Computed values

Crystal & Space group & Case & Theory & Remark & Result & observed \\
\hline
GaN & - & (10-10)-oriented slab, ≈11 Å thick, Ga → In substitution at the outermost Ga sites & HSE06@PBE & - & calculated smallest direct gap 1.385 eV & - \\
GeS & R3m & - & DFT-HSE06 & - & calculated band gap 0.43 eV & GeS (Pnma): band gap 1.6 eV \\
cubic BaCl2 & Fm-3m & (110) facet, film thickness 10.3 Å & HSEsol & - & calculated band gap 5.97 eV & - \\
monoclinic AlGa2In2As5 & Cm & (010) facet, film thickness 6.2 Å & DFT-PBEsol & - & mean distance to the nearest neighbour 2.490 Å; distance between the film's outermost nuclei 4.824 Å; shortest distance between two atoms 2.432 Å & - \\
CoNi2S4 & I41/amd & Ag substituting for Co, 1 in 4 & DFT-PBE & - & substitution energy 1.24 eV & - \\
orthorhombic ZnMg2O3 & Immm & As_O center (site 1 of 2), As doping level: 16.7% & DFT-PBE & doubtful: the moment doesn't fit the electron count, so bands are partly filled on this k-mesh & net spin moment of the cell 0.786 μB; largest spin moment on one atom 0.253 μB & - \\
rhombohedral WTiC2 & R-3m & (11-20) facet, film thickness 6.0 Å & DFT (LDA) & - & surface energy 3.58 J/m² & - \\
NbWC & P3m1 & (11-20) surface, 7.7 Å film & DFT-PBEsol & - & surface energy 3.64 J/m² & - \\